Task: estimate the PBEsol result for Ga4SbPAs2 (Pc) (2 + 2 superlattice).
Answer: P–neighbour distance averaged over the 4 closest atoms 2.370 Å and Sb–neighbour distance averaged over the 4 closest atoms 2.605 Å

Q: What does PBE give for In$_{2}$Al$_{2}$SbAs$_{2}$P (Pmm2, orthorhombic) (3/3 superlattice)?
A: The P–neighbour distance averaged over the 4 closest atoms is 2.531 Å.